Calculated properties

With LAK, we obtain for caesium tetrachlorocuprate (space group Pnma) an enthalpy of formation of -1.79 eV per atom.

Calculations on half-Heusler HfPdSn (space group F-43m) with LAK yield an enthalpy of formation of -0.59 eV per atom.

With revPBE, we obtain for K2AgVS4 (space group Fddd) an enthalpy of formation of -0.94 eV per atom.

Calculations on Ba2YInSe5 (space group Cmc2_1) with PBE0 yield an enthalpy of formation of -1.88 eV per atom.

Calculations on sulvanite Cu3VS4 (space group P-43m) with BLYP yield an enthalpy of formation of -0.67 eV per atom.

With vdW-DF-cx, we obtain for Heusler Pd2ZrAl (space group Fm-3m) an enthalpy of formation of -0.82 eV per atom.

With HSE06, corrected for spin-orbit coupling, we obtain for Zn2MoO4(TeO3) (space group P2_1) an enthalpy of formation of -1.56 eV per atom.

With r2SCAN+D3, we obtain for NaV2O5 (space group Pmmn) an enthalpy of formation of -2.57 eV per atom.